First-principles data

Compound  Case  Functional  Remark  Result
elementary step CHNH* + * → CNH* + H* on Ni(111)  -  harmonic transition-state theory on r²SCAN+rVV10//rev-vdW-DF2  the same calculation in rev-vdW-DF2 missed its lab check on barriers  log10 of the forward rate constant in s⁻¹ (200 °C) 5.4; log10 of the forward rate constant in s⁻¹ (300 °C) 6.9; log10 of the forward rate constant in s⁻¹ (400 °C) 8.0; log10 of the backward rate constant in s⁻¹ (300 °C, per site at unit coverages) 4.2
B2H6 adsorbed on bare Ru(0001)  coverage 0.99 per nm², reacted: split into B2H5 (on Ru) and H (on Ru), 2 B-H bonds opened  rev-vdW-DF2  the same calculation in r2SCAN+rVV10 missed its lab check  reactive adsorption energy from the gas (negative if exothermic) -3.25 eV
the reaction H2* + Br* → HBr* + H* on Si-terminated C49-TiSi2(021) (axes a < c < b)  -  r²SCAN+rVV10//rev-vdW-DF2  not checked against measurements  reaction energy (each species adsorbed separately) 0.97 eV
interstitial molecular O2 in low-density amorphous InGaZnO4 (ρ = 5.24 g/cm³)  site next to a void, relaxing at q = 0 to triplet O2 with no O–metal bonds, Fermi level at the CBM, referenced to gas-phase O2  DFT-HSE06  a learned potential made the glass; not checked against measurements, and a related check on crystals missed; without dispersion; one site in one model; includes a lasting rearrangement of the glass  formation energy (charge -1) -0.54 eV; formation energy (charge -2) -0.77 eV